Simulation summary

Q: What does r2SCAN+rVV10 give for amorphous Si14Ge5Se81 (remark: a learned potential made the glass)?
A: The average Ge Born effective charge Z* is 2.32 e, the average Se Born effective charge Z* is -0.54 e and the average Si Born effective charge Z* is 2.30 e.

Q: What does DFT-r2SCAN give for O vacancy in amorphous Ta2O5 (mean over sites, Fermi level at the valence band's top, against O2 molecules) (remark: the same calculation in HSE06 failed its lab check; a learned potential made the glass)?
A: The E$_{form}$ for charge state +2 is -1.73 eV, the E$_{form}$ for charge state +1 is 1.83 eV, the E$_{form}$ for charge state 0 is 5.26 eV, the E$_{form}$ for charge state -1 is 9.15 eV and the E$_{form}$ for charge state -2 is 12.90 eV.

Task: estimate the DFT-r2SCAN result for amorphous Ge$_{5}$Sb$_{39}$Se$_{56}$ (remark: a learned potential made the glass).
Answer: ε(0) 27.163

Q: What does DFT-HSE06 give for interstitial C ($\mathrm{C_{i}}$) in amorphous Hf$_{0.1667}$Si$_{0.1667}$O$_{0.6667}$ (remark: this method missed its lab check; a learned potential made the glass; often inside a band)?
A: The standard deviation of the vertical 0 → -1 trap level above the valence band edge, taken over sites is 0.25 eV.